Simulation summary

one In atom on free-standing monolayer 1H-WSe2 with two neighbouring empty Se columns, where it lands, in a periodic sheet of 77 atoms; HSE06+rVV10 on r2SCAN+rVV10 geometries; highest filled level relative to the vacuum (on the atom's side): -5.30 eV; lowest empty level relative to the vacuum (on the atom's side): -4.40 eV
Cr/1H-WSe2 free-standing monolayer with two adjacent top-face Se monovacancies (one Cr atom), at its adsorption site for approach from above, sheet supercell of 79 atoms; HSE06+rVV10 on r2SCAN+rVV10 geometries; highest filled level relative to the vacuum (on the atom's side): -5.09 eV; lowest empty level relative to the vacuum (on the atom's side): -4.04 eV
lone magnesium adatom on suspended monolayer 1H-MoSe2 with a molybdenum monovacancy, adatom at its adsorption site, supercell with 80 sheet atoms; HSE06+rVV10 on r2SCAN+rVV10 geometries; highest filled level relative to the vacuum (on the atom's side): -5.73 eV; lowest empty level relative to the vacuum (on the atom's side): -5.04 eV
Sb/h-BN (one Sb atom, pristine unsupported monolayer), adatom at its adsorption site, supercell with 72 sheet atoms; r2SCAN+rVV10; highest filled level relative to the vacuum (on the atom's side): -5.59 eV; lowest empty level relative to the vacuum (on the atom's side): -3.02 eV
single Au atom on freestanding pristine monolayer WSe2 in the 1H phase, adatom at its adsorption site, supercell with 81 sheet atoms; HSE06+rVV10 on r2SCAN+rVV10 geometries; highest filled level relative to the vacuum (on the atom's side): -5.08 eV; lowest empty level relative to the vacuum (on the atom's side): -4.21 eV
one Sr atom on free-standing monolayer h-BN with a four-atom hole (one N and its three neighbours), where it lands, in a periodic sheet of 68 atoms; HSE06+rVV10 on r2SCAN+rVV10 geometries; highest filled level relative to the vacuum (on the atom's side): -6.21 eV; lowest empty level relative to the vacuum (on the atom's side): -4.85 eV
one Rh atom on free-standing monolayer 1H-MoS2 with O in place of one S of the upper face, where it lands from above, in a periodic sheet of 81 atoms; HSE06+rVV10 on r2SCAN+rVV10 geometries; highest filled level relative to the vacuum (on the atom's side): -5.52 eV; lowest empty level relative to the vacuum (on the atom's side): -4.12 eV
Sc adatom on freestanding h-BN monolayer with one B vacancy and 3 O substituents on its rim, adatom at its adsorption site, supercell with 71 sheet atoms; HSE06+rVV10 on r2SCAN+rVV10 geometries; highest filled level relative to the vacuum (on the atom's side): -2.80 eV; lowest empty level relative to the vacuum (on the atom's side): -1.49 eV
lone Re atom on a substrate-free pristine 1T-PtSe2 single layer, adatom at its adsorption site, supercell with 48 sheet atoms; HSE06+rVV10 on r2SCAN+rVV10 geometries; highest filled level relative to the vacuum (on the atom's side): -5.39 eV; lowest empty level relative to the vacuum (on the atom's side): -4.62 eV
lone V atom on a substrate-free pristine 1T-HfS2 single layer, adatom at its adsorption site, supercell with 48 sheet atoms; r2SCAN+rVV10 (remark: the spin state depends on the k-mesh); highest filled level relative to the vacuum (on the atom's side): -4.88 eV; lowest empty level relative to the vacuum (on the atom's side): -4.72 eV
lone gold (Au) atom on free-standing pristine monolayer h-BN, lattice stretched 4% in both in-plane directions, adatom at its adsorption site, supercell with 72 sheet atoms; HSE06+rVV10 on r2SCAN+rVV10 geometries; highest filled level relative to the vacuum (on the atom's side): -5.30 eV; lowest empty level relative to the vacuum (on the atom's side): -3.41 eV
lone Ag atom on a substrate-free pristine 1T-HfS2 single layer, adatom at its adsorption site, supercell with 48 sheet atoms; HSE06+rVV10 on r2SCAN+rVV10 geometries (remark: the spin state depends on the k-mesh); highest filled level relative to the vacuum (on the atom's side): -4.71 eV; lowest empty level relative to the vacuum (on the atom's side): -4.47 eV
Sb adatom on suspended single-layer 1H-MoS2 with a single Nb_Mo substitution, adatom at its adsorption site, supercell with 81 sheet atoms; HSE06+rVV10 on r2SCAN+rVV10 geometries; highest filled level relative to the vacuum (on the atom's side): -5.94 eV; lowest empty level relative to the vacuum (on the atom's side): -4.47 eV
Li on free-standing pristine 1L 1H-MoS2 under +4% biaxial strain (tensile), adatom at its adsorption site, supercell with 81 sheet atoms; r2SCAN+rVV10 (remark: the spin state depends on the k-mesh); highest filled level relative to the vacuum (on the atom's side): -4.68 eV; lowest empty level relative to the vacuum (on the atom's side): -4.57 eV
Cr/GaS monolayer with one upper-face S monovacancy (one Cr atom, no substrate), at its adsorption site for approach from above, sheet supercell of 63 atoms; HSE06+rVV10 on r2SCAN+rVV10 geometries; highest filled level relative to the vacuum (on the atom's side): -5.34 eV; lowest empty level relative to the vacuum (on the atom's side): -3.78 eV
Al/1H-WSe2 free-standing monolayer with two adjacent top-face Se monovacancies (one Al atom), at its adsorption site for approach from above, sheet supercell of 79 atoms; HSE06+rVV10 on r2SCAN+rVV10 geometries; highest filled level relative to the vacuum (on the atom's side): -5.37 eV; lowest empty level relative to the vacuum (on the atom's side): -4.42 eV
Ag single atom + V_Se(top) + V_Se(bottom), nearest pair, in free-standing 1T-HfSe2 monolayer, adatom at its adsorption site, supercell with 46 sheet atoms; HSE06+rVV10 on r2SCAN+rVV10 geometries (remark: the spin state depends on the k-mesh); highest filled level relative to the vacuum (on the atom's side): -4.86 eV; lowest empty level relative to the vacuum (on the atom's side): -4.59 eV
lone Cu atom on a substrate-free pristine 1T-ZrS2 single layer, adatom at its adsorption site, supercell with 48 sheet atoms; HSE06+rVV10 on r2SCAN+rVV10 geometries (remark: the spin state depends on the k-mesh); highest filled level relative to the vacuum (on the atom's side): -5.29 eV; lowest empty level relative to the vacuum (on the atom's side): -4.98 eV
Na adatom on free-standing 1H-MoS2 monolayer with a MoS_3 vacancy cut from the upper face, one Mo removed with three of its S neighbours, at its adsorption site for approach from above, sheet supercell of 77 atoms; HSE06+rVV10 on r2SCAN+rVV10 geometries; highest filled level relative to the vacuum (on the atom's side): -5.43 eV; lowest empty level relative to the vacuum (on the atom's side): -4.46 eV
one Ga atom on free-standing monolayer h-BN with a six-atom hole (one ring), where it lands, in a periodic sheet of 66 atoms; r2SCAN+rVV10; highest filled level relative to the vacuum (on the atom's side): -5.12 eV; lowest empty level relative to the vacuum (on the atom's side): -4.10 eV
one Pd atom on free-standing monolayer InSe with one Se vacancy in the upper face, where it lands from above, in a periodic sheet of 63 atoms; HSE06+rVV10 on r2SCAN+rVV10 geometries; highest filled level relative to the vacuum (on the atom's side): -6.29 eV; lowest empty level relative to the vacuum (on the atom's side): -3.88 eV
one Pd atom on free-standing pristine monolayer h-BN, where it lands, in a periodic sheet of 72 atoms; r2SCAN+rVV10; highest filled level relative to the vacuum (on the atom's side): -4.64 eV; lowest empty level relative to the vacuum (on the atom's side): -2.43 eV
lone ruthenium atom on a free-standing one-layer 1H-MoSe2 membrane with a small pore of two neighbouring missing Se columns, adatom at its adsorption site, supercell with 77 sheet atoms; HSE06+rVV10 on r2SCAN+rVV10 geometries; highest filled level relative to the vacuum (on the atom's side): -5.41 eV; lowest empty level relative to the vacuum (on the atom's side): -4.55 eV
one Pd adatom on defective free-standing monolayer 1T-PtSe2 (one Pt vacancy), at its adsorption site for approach from above, sheet supercell of 47 atoms; r2SCAN+rVV10; highest filled level relative to the vacuum (on the atom's side): -5.21 eV; lowest empty level relative to the vacuum (on the atom's side): -4.54 eV
single Co atom on free-standing monolayer 1H-WSe2 with one Se of the top layer substituted by O, at its adsorption site for approach from above, sheet supercell of 81 atoms; r2SCAN+rVV10; highest filled level relative to the vacuum (on the atom's side): -4.13 eV; lowest empty level relative to the vacuum (on the atom's side): -3.75 eV
one Rh atom on free-standing monolayer 1T-PtSe2 with one Se vacancy in the upper face, where it lands from above, in a periodic sheet of 47 atoms; r2SCAN+rVV10; highest filled level relative to the vacuum (on the atom's side): -5.79 eV; lowest empty level relative to the vacuum (on the atom's side): -4.93 eV
Sn single atom on free-standing 1L h-BN with a 5-7-7-5 Stone-Wales defect, at its adsorption site for approach from above, sheet supercell of 72 atoms; r2SCAN+rVV10 (remark: the atom heals the defect); highest filled level relative to the vacuum (on the atom's side): -5.12 eV; lowest empty level relative to the vacuum (on the atom's side): -2.55 eV
W/GaSe monolayer with one upper-face Se monovacancy (one W atom, no substrate), at its adsorption site for approach from above, sheet supercell of 63 atoms; HSE06+rVV10 on r2SCAN+rVV10 geometries; highest filled level relative to the vacuum (on the atom's side): -5.80 eV; lowest empty level relative to the vacuum (on the atom's side): -4.29 eV
one Ta atom on suspended single-layer h-BN with a 21.8° tilt GB made of 5-7 rings, B-B bonded, at its adsorption site for approach from above, sheet supercell of 96 atoms; HSE06+rVV10 on r2SCAN+rVV10 geometries (remark: the cell has a second, opposite boundary); highest filled level relative to the vacuum (on the atom's side): -4.24 eV; lowest empty level relative to the vacuum (on the atom's side): -2.72 eV
Y adatom on freestanding h-BN monolayer with one B vacancy and 3 O substituents on its rim, adatom at its adsorption site, supercell with 71 sheet atoms; r2SCAN+rVV10; highest filled level relative to the vacuum (on the atom's side): -3.14 eV; lowest empty level relative to the vacuum (on the atom's side): -1.96 eV
lone Na atom on a substrate-free pristine 1T-HfS2 single layer, adatom at its adsorption site, supercell with 48 sheet atoms; HSE06+rVV10 on r2SCAN+rVV10 geometries (remark: the spin state depends on the k-mesh); highest filled level relative to the vacuum (on the atom's side): -4.33 eV; lowest empty level relative to the vacuum (on the atom's side): -4.08 eV
one Sb atom on free-standing pristine monolayer 1H-WS2, where it lands, in a periodic sheet of 81 atoms; r2SCAN+rVV10; highest filled level relative to the vacuum (on the atom's side): -5.52 eV; lowest empty level relative to the vacuum (on the atom's side): -3.96 eV